DFT results

Compound  System  Functional  Remark  Surface–adsorbate Br–In bond length [angstrom]
Si(100)-(2×1), with one Br on each dimer atom  surface Br atom (bonded to In of the adsorbate; 3.0 Å above the adsorbate-free surface's top heavy atom) beside reacted InMe3 (split into C2H6BrIn (with Br from the slab, with no bond to the surface) and CH3 (on Si)), coverage 0.85 per nm²  r²SCAN+rVV10  other products may be lower  2.54